First-principles data

Compound; Space group; Theory; Shear modulus G [GPa]; Young's modulus [GPa]
KTaF6 (potassium hexafluorotantalate(V)); F-43m, no. 216; r2SCAN+rVV10; 1; 3
TlSbS2 (thallium antimony disulfide); P-1, no. 2; r2SCAN+rVV10; 10; 27